Computed values

Calculations on hexagonal osmium monoboride with r2SCAN yield a heat of formation of -0.26 eV atom⁻¹. Calculations on tetragonal Fe8NiPd3 in P4/mmm, #123 (start: PBEsol) with G₀W₀@PBEsol yield a G0W0/PBEsol hot-electron lifetime at 2 eV of 2.2 fs, a quasihole lifetime at 2 eV from one-shot GW on top of PBEsol of 2.6 fs and a majority/minority spin ratio of the hot-electron mean free path at 2 eV from one-shot GW on top of PBEsol of 31.6. With r2SCAN, we obtain for a (100)-oriented tetragonal Nb2Ni surface in I4/mcm, #140 (non-spin-polarized) a work function of 3.58 eV. Calculations on tetragonal Hf2TiGeO8 in I-4, #82 with r2SCAN (remark: without LO-TO splitting) yield a highest phonon wavenumber at q = 0 (without LO–TO splitting) of 795 cm⁻¹.